{"formula": "InGaZnO4 (amorphous, low density, 5.24 g/cm³)", "case": "O atom (bonded to 1 In and 2 Ga at 1.85 to 2.30 Å), defect-free, quenched sample 8", "xc": "r²SCAN", "remark": "such values missed their lab check; a learned potential made the glass", "quadrupole coupling C_Q of ¹⁷O [MHz]": 5.36, "field-gradient asymmetry η": 0.72}
{"formula": "amorphous indium gallium zinc oxide with an atomic ratio of In:Ga:Zn = 1:3:2", "case": "O atom (bonded to 1 In and 2 Ga; 3.62 Å from the defect) at an O vacancy holding one H (charge +1; as H on metal; the missing O was bonded to 2 In, 1 Ga and 1 Zn; nearest metals In at 2.1 Å, In at 2.2 Å, Ga at 2.2 Å, Zn at 2.6 Å and Zn at 3.6 Å)", "xc": "LAK on r²SCAN geometries", "remark": "such values missed their lab check; a learned potential made the glass", "quadrupole coupling C_Q of ¹⁷O [MHz]": 4.37}
{"formula": "amorphous indium gallium zinc oxide with an atomic ratio of In:Ga:Zn = 2:2:1", "case": "O atom (bonded to 2 In, 1 Ga and 1 Zn at 1.85 to 2.17 Å), defect-free, quenched sample 4", "xc": "r²SCAN with semicore states", "remark": "such values missed their lab check; a learned potential made the glass", "quadrupole coupling C_Q of ¹⁷O [MHz]": 1.95}
{"formula": "amorphous indium gallium zinc oxide with an atomic ratio of In:Ga:Zn = 5:1:3", "case": "O atom (bonded to 3 In and 1 Zn; 3.37 Å from the defect) at interstitial H (charge -1; as a hydroxyl; nearest metals Zn at 2.7 Å, In at 2.8 Å, In at 2.8 Å, In at 2.8 Å and Zn at 2.9 Å)", "xc": "HSE06 on r²SCAN geometries", "remark": "such values missed their lab check; a learned potential made the glass; it may ionize in a larger cell; metals trap two of the electrons, and in HSE06 such forms are almost never as stable as charge +1; includes a lasting rearrangement of the glass", "quadrupole coupling C_Q of ¹⁷O [MHz]": 2.93}
{"formula": "amorphous indium gallium zinc oxide with an atomic ratio of In:Ga:Zn = 5:1:6", "case": "O atom (bonded to 1 In and 3 Zn at 1.93 to 2.24 Å), defect-free, quenched sample 3", "xc": "HSE06 on r²SCAN geometries", "remark": "such values missed their lab check; a learned potential made the glass", "quadrupole coupling C_Q of ¹⁷O [MHz]": -2.06}
{"formula": "amorphous indium gallium zinc oxide with an atomic ratio of In:Ga:Zn = 2:1:1", "case": "O atom (bonded to 2 In, 1 Ga and 1 Zn at 1.89 to 2.35 Å), defect-free, quenched sample 6", "xc": "LAK on r²SCAN geometries", "remark": "such values missed their lab check; a learned potential made the glass", "quadrupole coupling C_Q of ¹⁷O [MHz]": -2.81}
{"formula": "amorphous In-Zn mixed oxide with a molar In-to-Zn ratio of 5:1", "case": "O atom (of a hydroxyl; neighbours Zn at 2.03 Å (which has 5 O), In at 2.18 Å (6 O), In at 2.36 Å (6 O); H at 1.000 Å; 1.0 Å from the defect) at interstitial H (charge -1; as a hydroxyl; nearest metals Zn at 2.5 Å, In at 2.6 Å, In at 2.8 Å, In at 2.9 Å and In at 2.9 Å)", "xc": "LAK on r²SCAN geometries", "remark": "such values missed their lab check; a learned potential made the glass; it may ionize in a larger cell; metals trap two of the electrons, and in HSE06 such forms are almost never as stable as charge +1; includes a lasting rearrangement of the glass", "quadrupole coupling C_Q of ¹⁷O [MHz]": -3.96, "field-gradient asymmetry η": 0.54}
{"formula": "amorphous indium gallium zinc oxide with an atomic ratio of In:Ga:Zn = 1:1:2", "case": "O atom (bonded to 2 In and 1 Ga; 3.12 Å from the defect) at an O vacancy (charge 0; the missing O was bonded to 2 Ga and 1 Zn; nearest metals Ga at 1.6 Å, Ga at 1.6 Å, Zn at 2.4 Å, Zn at 3.2 Å and Zn at 3.6 Å)", "xc": "r²SCAN", "remark": "such values missed their lab check; a learned potential made the glass", "quadrupole coupling C_Q of ¹⁷O [MHz]": 5.54, "field-gradient asymmetry η": 0.38}
{"formula": "amorphous Ga-Zn mixed oxide with a molar Ga-to-Zn ratio of 1:1", "case": "O atom (bonded to 3 Ga; 3.99 Å from the defect) at interstitial H (charge -1; as H on metal; nearest metals Ga at 1.6 Å, Ga at 2.2 Å, Ga at 3.0 Å, Zn at 3.1 Å and Zn at 3.3 Å)", "xc": "HSE06 on r²SCAN geometries", "remark": "such values missed their lab check; a learned potential made the glass; usually not the lowest form at this charge", "quadrupole coupling C_Q of ¹⁷O [MHz]": 6.34}
{"formula": "amorphous indium gallium zinc oxide with an atomic ratio of In:Ga:Zn = 3:1:2", "case": "O atom (bonded to 3 In and 1 Zn; 3.80 Å from the defect) at an O vacancy holding one H (charge +1; as H on metal; the missing O was bonded to 2 In, 1 Ga and 1 Zn; nearest metals Zn at 2.0 Å, In at 2.1 Å, Ga at 2.3 Å, In at 2.5 Å and Zn at 3.2 Å)", "xc": "r²SCAN", "remark": "such values missed their lab check; a learned potential made the glass", "quadrupole coupling C_Q of ¹⁷O [MHz]": 1.87, "field-gradient asymmetry η": 0.40}
{"formula": "amorphous In-Ga mixed oxide with a molar In-to-Ga ratio of 1:5", "case": "O atom (bonded to 1 In and 2 Ga; 2.54 Å from the defect) at interstitial H (charge -1; as H on metal; nearest metals Ga at 1.6 Å, In at 2.5 Å, Ga at 3.0 Å, Ga at 3.2 Å and Ga at 3.5 Å)", "xc": "r²SCAN", "remark": "such values missed their lab check; a learned potential made the glass; usually not the lowest form at this charge", "quadrupole coupling C_Q of ¹⁷O [MHz]": 5.20, "field-gradient asymmetry η": 0.22}
{"formula": "amorphous In-Zn oxide (In:Zn = 1:5)", "case": "O atom (bonded to 2 In and 2 Zn; 2.83 Å from the defect) at an O vacancy holding two H (charge +2; as one H on metal and a hydroxyl; the missing O was bonded to 3 In; nearest metals In at 2.1 Å, In at 2.2 Å, In at 2.9 Å, Zn at 3.5 Å and In at 3.6 Å)", "xc": "LAK on r²SCAN geometries", "remark": "such values missed their lab check; a learned potential made the glass; the sign means little, as η is near 1", "quadrupole coupling C_Q of ¹⁷O [MHz]": -1.73}